Simulation summary

| crystal | symmetry | functional | result |
|---|---|---|---|
| V2Fe2Co | Cmcm | DFT-r2SCAN | V 3d electron count per atom (filled states) 4.0; mean energy of the filled vanadium 3d states measured from the Fermi level -2.35 eV; Fe 3d electron count per atom (filled states) 6.7; mean energy of the filled iron 3d states measured from the Fermi level -2.84 eV; Co 3d electron count per atom (filled states) 7.7; mean energy of the filled cobalt 3d states measured from the Fermi level -3.13 eV |
| rhombohedral Ge1 La1 Se1 Y1 | R3m | r2SCAN+rVV10 | Ge 4p electron count per atom (filled states) 3.2; mean energy of the filled germanium 4p states measured from the Fermi level -1.04 eV; Se 4p electron count per atom (filled states) 4.6; mean energy of the filled selenium 4p states measured from the Fermi level -3.72 eV |
| CaVTeO6 | P-31c | DFT-r2SCAN | V 3d electron count per atom (filled states) 2.9; centroid of the occupied V 3d PDOS (E_VBM = 0) -3.65 eV; Te 5s electron count per atom (filled states) 0.7; centroid of the occupied Te 5s PDOS (E_VBM = 0) -10.63 eV; Te 5p electron count per atom (filled states) 1.2; centroid of the occupied Te 5p PDOS (E_VBM = 0) -6.87 eV |
| tetragonal Mo2 Pd1 Rh1 | P4/mmm | DFT-r2SCAN | Mo 4d electron count per atom (filled states) 5.1; mean energy of the filled molybdenum 4d states measured from the Fermi level -2.82 eV; Rh 4d electron count per atom (filled states) 8.1; mean energy of the filled rhodium 4d states measured from the Fermi level -3.43 eV; Pd 4d electron count per atom (filled states) 9.1; mean energy of the filled palladium 4d states measured from the Fermi level -3.90 eV |
| CsGdCoO3 | Cmcm | r2SCAN+U | Cs 5p electron count per atom (filled states) 5.9; centroid of the occupied Cs 5p PDOS (E_VBM = 0) -8.42 eV; Gd 5d electron count per atom (filled states) 1.3; centroid of the occupied Gd 5d PDOS (E_VBM = 0) -3.29 eV; Gd 4f electron count per atom (filled states) 7.1; centroid of the occupied Gd 4f PDOS (E_VBM = 0) -3.08 eV |
| orthorhombic F4 Ni1 Ra1 | Cmc2_1 | r2SCAN+U | Ni 3d electron count per atom (filled states) 8.1; centroid of the occupied Ni 3d PDOS (E_VBM = 0) -1.58 eV; F 2p electron count per atom (filled states) 5.8; centroid of the occupied F 2p PDOS (E_VBM = 0) -2.46 eV |
| cubic La7 Sc1 | Fm-3m | DFT-r2SCAN | La 5d electron count per atom (filled states) 2.4; mean energy of the filled lanthanum 5d states measured from the Fermi level -0.96 eV; La 4f electron count per atom (filled states) 0.1; mean energy of the filled lanthanum 4f states measured from the Fermi level -0.60 eV; Sc 3d electron count per atom (filled states) 1.4; mean energy of the filled scandium 3d states measured from the Fermi level -0.78 eV |
| rhombohedral Cu2 Mn1 Se8 Ti3 | R-3m | DFT-r2SCAN | Cu 3d electron count per atom (filled states) 9.7; mean energy of the filled copper 3d states measured from the Fermi level -2.42 eV; Mn 3d electron count per atom (filled states) 5.3; mean energy of the filled manganese 3d states measured from the Fermi level -3.43 eV; Ti 3d electron count per atom (filled states) 2.6; mean energy of the filled titanium 3d states measured from the Fermi level -2.90 eV |
| monoclinic C16H14CaN2O4 | C2/c | r2SCAN+rVV10 | H 1s electron count per atom (filled states) 0.7; centroid of the occupied H 1s PDOS (E_VBM = 0) -5.35 eV |
| ZrRh4Zn2Ge | P4/mmm | DFT-r2SCAN | Ge 4s electron count per atom (filled states) 1.4; mean energy of the filled germanium 4s states measured from the Fermi level -10.15 eV; Ge 4p electron count per atom (filled states) 3.0; mean energy of the filled germanium 4p states measured from the Fermi level -4.74 eV |
| BaOsO5 | Imm2 | DFT-r2SCAN | Ba 5p electron count per atom (filled states) 5.9; centroid of the occupied Ba 5p PDOS (E_VBM = 0) -10.76 eV; Os 5d electron count per atom (filled states) 4.6; centroid of the occupied Os 5d PDOS (E_VBM = 0) -6.06 eV; O 2p electron count per atom (filled states) 4.8; centroid of the occupied O 2p PDOS (E_VBM = 0) -2.73 eV |
| orthorhombic As3 Mn4 Rh2 | Amm2 | DFT-r2SCAN | As 4p electron count per atom (filled states) 4.0; mean energy of the filled arsenic 4p states measured from the Fermi level -4.72 eV |
| monoclinic Cu5 Se7 Si2 | C2 | DFT-r2SCAN | Cu 3d electron count per atom (filled states) 9.7; mean energy of the filled copper 3d states measured from the Fermi level -2.04 eV; Si 3p electron count per atom (filled states) 2.3; Se 4p electron count per atom (filled states) 4.7; mean energy of the filled selenium 4p states measured from the Fermi level -3.84 eV |
| trigonal As1 C1 Nb1 V1 | P-3m1 | DFT-r2SCAN | As 4s electron count per atom (filled states) 1.6; mean energy of the filled arsenic 4s states measured from the Fermi level -11.93 eV; As 4p electron count per atom (filled states) 3.6; mean energy of the filled arsenic 4p states measured from the Fermi level -4.10 eV |
| Ni5Ir2GaSi2 | P4/mbm | DFT-r2SCAN | Ni 3d electron count per atom (filled states) 8.9; mean energy of the filled nickel 3d states measured from the Fermi level -2.09 eV; Ir 5d electron count per atom (filled states) 8.1; mean energy of the filled iridium 5d states measured from the Fermi level -3.21 eV; Ga 4s electron count per atom (filled states) 1.3; mean energy of the filled gallium 4s states measured from the Fermi level -7.29 eV |
| monoclinic Ba2 Co2 La1 O8 Ta1 | P2/m | r2SCAN+U | Ba 5p electron count per atom (filled states) 5.9; centroid of the occupied Ba 5p PDOS (E_VBM = 0) -12.06 eV; La 5d electron count per atom (filled states) 1.2; centroid of the occupied La 5d PDOS (E_VBM = 0) -3.40 eV; La 4f electron count per atom (filled states) 0.2; centroid of the occupied La 4f PDOS (E_VBM = 0) -2.23 eV |
| tetragonal ordered BaAu2In1.5Ga0.5 | P-4m2 | DFT-r2SCAN | Ba 5p electron count per atom (filled states) 6.0; mean energy of the filled barium 5p states measured from the Fermi level -13.75 eV; Au 5d electron count per atom (filled states) 9.6; mean energy of the filled gold 5d states measured from the Fermi level -4.73 eV; In 5s electron count per atom (filled states) 1.5; mean energy of the filled indium 5s states measured from the Fermi level -5.44 eV |
| cubic Ba6 F1 Ga2 N1 | Fm-3m | r2SCAN+rVV10 | Ba 5p electron count per atom (filled states) 6.0; mean energy of the filled barium 5p states measured from the Fermi level -14.08 eV; Ga 4s electron count per atom (filled states) 1.7; mean energy of the filled gallium 4s states measured from the Fermi level -5.16 eV; Ga 4p electron count per atom (filled states) 3.2; mean energy of the filled gallium 4p states measured from the Fermi level -0.58 eV |
| rhombohedral Ba2 Cu1 Ga6 Ru1 | R-3m | DFT-r2SCAN | Ba 5p electron count per atom (filled states) 5.9; mean energy of the filled barium 5p states measured from the Fermi level -13.96 eV; Ru 4d electron count per atom (filled states) 7.6; mean energy of the filled ruthenium 4d states measured from the Fermi level -2.47 eV; Cu 3d electron count per atom (filled states) 9.7; mean energy of the filled copper 3d states measured from the Fermi level -3.68 eV |
| monoclinic UCl3·6H2O | P2/c | r2SCAN+rVV10 | H 1s electron count per atom (filled states) 0.4; centroid of the occupied H 1s PDOS (E_VBM = 0) -10.57 eV; Cl 3p electron count per atom (filled states) 5.6; centroid of the occupied Cl 3p PDOS (E_VBM = 0) -4.88 eV |
| cubic B7 Cl1 Ni3 O13 | F-43c | r2SCAN+U | Cl 3p electron count per atom (filled states) 5.7; centroid of the occupied Cl 3p PDOS (E_VBM = 0) -1.10 eV |
| orthorhombic Si1 Sr2 Zn5 | Cmcm | DFT-r2SCAN | Zn 3d electron count per atom (filled states) 10; mean energy of the filled zinc 3d states measured from the Fermi level -7.35 eV; Si 3p electron count per atom (filled states) 4.1; mean energy of the filled silicon 3p states measured from the Fermi level -1.90 eV |
| tetragonal Al2 La1 Pt1 Zn1 | P4/nmm | DFT-r2SCAN | Zn 3d electron count per atom (filled states) 9.9; mean energy of the filled zinc 3d states measured from the Fermi level -7.36 eV; Al 3p electron count per atom (filled states) 2.4; mean energy of the filled aluminum 3p states measured from the Fermi level -2.80 eV |
| SiSe2 | I-42d | r2SCAN+rVV10 | Si 3p electron count per atom (filled states) 2.3; Se 4p electron count per atom (filled states) 4.4; centroid of the occupied Se 4p PDOS (E_VBM = 0) -2.28 eV |